Computed values

PET-MAD-S 1.6+D3(BJ) (machine-learned potential) predicts that F<sub>6</sub>PbPd (space group R-3) has a wavenumber of the lowest-lying optical phonon at the Brillouin zone centre (negative if imaginary) of 85.14 cm-1.
DFT (r2SCAN) predicts that CdO<sub>2</sub>Pb (space group Pnma) (at a pressure of 8 GPa) (remark: without LO-TO splitting) has a top zone-centre optical mode of 532 cm-1.
hybrid DFT (HSE06) predicts that HfZr2SiC4 (space group P3m1) (+1.5% biaxial strain in the (11-20) plane, other dimensions held) has a theoretical smallest direct gap of 1.751 eV.
PET-MAD-S 1.6 (machine-learned potential) predicts that Rb2CaF4 (space group I4/mmm) has a cell volume per atom of 20 Å³ per atom.
TASK gives ST12 germanium (-1.5% (001) biaxial strain) a theoretical smallest direct gap of 1.138 eV.
DFT (PBEsol) gives RbBa2SbO (space group P4/mmm) a formation enthalpy of -1.5 eV atom⁻¹.
DFT (PBEsol) predicts that C<sub>7</sub>PbSi<sub>6</sub> (space group R3m) (remark: without LO-TO splitting) has a top zone-centre optical mode of 937 cm-1.
DFT (PBEsol) predicts that Hf2ZrC2 (space group R-3m) has a cell volume per atom of 15 Å³ per atom.
hybrid DFT (HSE06) gives GaSi<sub>2</sub>Y<sub>2</sub> (space group Immm) a Debye temperature derived from elastic moduli of 404.7 K.
rVV10 predicts that PSe<sub>4</sub>Y (space group P-1) (at a pressure of 1 GPa) has a cell volume per atom of 26 Å³ per atom.
optB86b-vdW gives Ge<sub>2</sub>Mg<sub>2</sub>PSb<sub>3</sub> (space group C2) a m<sub>e</sub>* of 0.06 m_e.
hybrid DFT (HSE06) gives Au<sub>3</sub>InSb<sub>2</sub> (space group I4/mmm) a near-Fermi-level density of states (DOS, window half-width ≈ 0.2 eV) of 0.278 states/eV per atom.
SG4 gives TaV<sub>2</sub> (space group Cmcm) a near-Fermi-level density of states (DOS, window half-width ≈ 0.2 eV) of 1.605 states/eV per atom.
DFT (r2SCAN) gives HgZn2In2O6 (space group R3m) a theoretical smallest direct gap of 0.203 eV.
hybrid DFT (HSE06) predicts that TiSiO4 (space group P2/c) (on the lattice of SnSiO4) has a theoretical band gap of 3.6 eV.
DFT (PBEsol) gives BaO (barium monoxide) (space group P6<sub>3</sub>/mmc) a wavenumber of the lowest-lying optical phonon at the Brillouin zone centre (negative if imaginary) of 76.17 cm-1.
hybrid DFT (HSE06) predicts that In<sub>2</sub>Nb (space group P4/mmm) has a theoretical band gap of 0.0 eV.
DFT (r2SCAN) gives La2Rh4NiPdB2 (space group I4/mmm) (+1.5% uniaxial strain along [001]) a cell length a of 6.011 Å, a length of lattice vector c of 8.526 Å, a crystallographic density D<sub>x</sub> of 9.446 g cm⁻³, a mean nearest-neighbour (NN) spacing of 2.284 Å, a minimum first-shell distance around Ni of 2.030 Å and a longest center-to-vertex distance in the Ni coordination polyhedron of 2.030 Å.
SevenNet-0 (machine-learned potential) predicts that Li<sub>3</sub>PO<sub>4</sub> (trilithium phosphate) (space group I-42m) has a formation enthalpy of -2.4 eV atom⁻¹. Experiment gives Li3PO4 (orthorhombic) a formation enthalpy of -2092 kJ/mol.
DFT (r2SCAN) gives Ti3HfC2N2 (space group Cmmm) a cell volume per atom of 10 Å³ per atom.
DFT (PBEsol) gives S<sub>4</sub>SiSn (space group I-4) a bulk modulus B of 19 GPa.
GAM gives Mn<sub>3</sub>Ru (space group Pm-3m) (remark: doubtful) a Poisson's ratio (Hill) of 0.253, a polycrystalline longitudinal elastic wave velocity v<sub>l</sub> of 7.043 km/s, a shear sound speed (polycrystalline) of 4.049 km/s and a Debye temperature derived from elastic moduli of 593.8 K.
hybrid DFT (HSE06) gives La2Y2BiSb (space group Imma) a formation enthalpy of -1.0 eV atom⁻¹.
DFT (PBEsol) predicts that BiFO<sub>3</sub>S (space group P2<sub>1</sub>/m) has a wavenumber of the lowest-lying optical phonon at the Brillouin zone centre (negative if imaginary) of 32.27 cm-1, a mean electronic dielectric constant ε<sub>∞</sub> of 3.649 and a zero-frequency electronic refractive index (directional average) of 1.910.